DFT results

* Zr2TaC3 in I4/mmm, (001) surface, 20.6 Å film: PBEsol density of electronic states g(E) within roughly 0.2 eV on either side of the Fermi level 0.228 states/eV per atom
* rock-salt TiN(110), 10.4 Å thick film: revPBE density of electronic states g(E) within roughly 0.2 eV on either side of the Fermi level 0.482 states/eV per atom
* TaSi(0001) in P63/mmc, 9.8 Å thick film: PBE (remark: doubtful) density of electronic states g(E) within roughly 0.2 eV on either side of the Fermi level 0.424 states/eV per atom
* rock-salt ThS(110), 6.0 Å thick film: LDA (remark: doubtful) density of electronic states g(E) within roughly 0.2 eV on either side of the Fermi level 1.050 states/eV per atom
* MoSiC2(11-20) in R3m, 6.2 Å thick film: PBEsol (remark: doubtful) density of electronic states g(E) within roughly 0.2 eV on either side of the Fermi level 0.328 states/eV per atom
* AuCuSn2 in P-3m1, (10-10) surface, 7.5 Å film: rev-vdW-DF2 density of electronic states g(E) within roughly 0.2 eV on either side of the Fermi level 0.561 states/eV per atom
* WTiCN in P3m1: LDA density of electronic states g(E) within roughly 0.2 eV on either side of the Fermi level 0.541 states/eV per atom, avg. Fermi velocity vF 2.396 10⁵ m/s
* Al2CoIr, (110) thin film, about 8 Å thick, with silver in place of the outermost aluminum: PW91 density of electronic states g(E) within roughly 0.2 eV on either side of the Fermi level 0.977 states/eV per atom, spin polarization near the Fermi level -36.36 %, maximum site-projected spin moment 1.387 μB
* MoWTe4 in Pmn21, 2D form, 1 ML: LDA density of electronic states g(E) within roughly 0.2 eV on either side of the Fermi level 0.202 states/eV per atom
* AgAl in P-6m2, (11-20) surface, 8.9 Å film: PBEsol density of electronic states g(E) within roughly 0.2 eV on either side of the Fermi level 0.367 states/eV per atom
* NiPd3(001) in C2/c, 4.4 Å thick film: r²SCAN density of electronic states g(E) within roughly 0.2 eV on either side of the Fermi level 0.782 states/eV per atom, spin polarization near the Fermi level -48.67 %, maximum site-projected spin moment 1.183 μB
* B20 AlPt(110) in P213, 3.4 Å thick film: PBEsol density of electronic states g(E) within roughly 0.2 eV on either side of the Fermi level 0.597 states/eV per atom
* TaW, (100) film, about 8 Å thick, with V for the outermost Ta: PBE density of electronic states g(E) within roughly 0.2 eV on either side of the Fermi level 1.163 states/eV per atom, spin polarization near the Fermi level 25.36 %, maximum site-projected spin moment 1.297 μB
* Ni2Pd2Co in I4mm: PBEsol density of electronic states g(E) within roughly 0.2 eV on either side of the Fermi level 1.340 states/eV per atom, spin polarization near the Fermi level -72.61 %, maximum site-projected spin moment 1.926 μB
* TaS2 in R-3m: rev-vdW-DF2 density of electronic states g(E) within roughly 0.2 eV on either side of the Fermi level 0.507 states/eV per atom
* Rh3Si2, (0001) film, about 10 Å thick, with Pt for the outermost Rh: LDA density of electronic states g(E) within roughly 0.2 eV on either side of the Fermi level 0.277 states/eV per atom
* Ni3Fe2(001) in Immm, 12.6 Å thick film: LDA density of electronic states g(E) within roughly 0.2 eV on either side of the Fermi level 1.004 states/eV per atom, spin polarization near the Fermi level -68.66 %, maximum site-projected spin moment 2.680 μB
* Mo5Ti(100) in P2/m, 10.9 Å thick film: PBE density of electronic states g(E) within roughly 0.2 eV on either side of the Fermi level 0.885 states/eV per atom
* Al2Co(001) in P2/m, 6.3 Å thick film: PBE density of electronic states g(E) within roughly 0.2 eV on either side of the Fermi level 0.608 states/eV per atom
* beta-FeB(010), 4.4 Å thick film: r²SCAN density of electronic states g(E) within roughly 0.2 eV on either side of the Fermi level 0.541 states/eV per atom, spin polarization near the Fermi level -46.77 %, maximum site-projected spin moment 2.179 μB
* CsCl-type FeCo(110), 9.9 Å thick film: PBEsol density of electronic states g(E) within roughly 0.2 eV on either side of the Fermi level 0.650 states/eV per atom, spin polarization near the Fermi level -53.18 %, maximum site-projected spin moment 2.839 μB
* CoNiGeSi in P21, (001) surface, 4.6 Å film: PBE density of electronic states g(E) within roughly 0.2 eV on either side of the Fermi level 0.770 states/eV per atom
* GaTi2, (10-10) thin film, thickness ≈ 8 Å: PBEsol density of electronic states g(E) within roughly 0.2 eV on either side of the Fermi level 1.607 states/eV per atom
* AlCo, (110) thin film, about 8 Å thick, with platinum in place of the outermost aluminum: PBE density of electronic states g(E) within roughly 0.2 eV on either side of the Fermi level 1.254 states/eV per atom, spin polarization near the Fermi level -67.23 %, maximum site-projected spin moment 1.874 μB